Calculated properties

Formula  Symmetry  System  measured  Theory  Remark  Calculated energy band gap [eV]
Ru3GaGe2  P-6m2  -  -  DFT (r2SCAN)  -  0.00
ordered Ge₀.₅Si₀.₅O₂  P-42₁m  -  -  GW (G0W0@PBE)  -  5.49
mercuric sulfide (HgS)  P3m1  -  HgS (P3121): band gap 2.1 eV (red form)  MN15-L  doubtful: so small a gap may close between the k-points  0.06
In₄SSeTe₂  R3m  (0001) biaxial strain, ε = +1.5%  -  r2SCAN+D4  -  0.41